DFT results

## Ca2 F6 Ti1 (space group #71)
r2SCAN results
total magnetic moment per atom: 0.22 μB/atom